Q: What does r2SCAN+rVV10 give for INbO2 (space group Pnma)?
A: The electron mass within layers is 0.59 m_e, the electron density of states mass is 1.0 m_e, the effective density of conduction states at 300 K is 2.6e+19 per cm³, the distance to the next conduction band is 0.00 eV, the hole mass is 0.94 m_e and the hole mass within layers is 0.72 m_e.